Computed values

Calculations on the Cd3ZnSe3Te (010) surface [Cm] (8.6 Å film) with r²SCAN yield a surface energy of 0.27 J/m². With GGA-PBEsol, we obtain for the Sc3CoCu2 (010) surface [Cmmm] (13.4 Å film) a mean distance to the nearest neighbour of 2.635 Å, a distance between the film's outermost nuclei of 11.00 Å and a shortest distance between two atoms of 2.560 Å.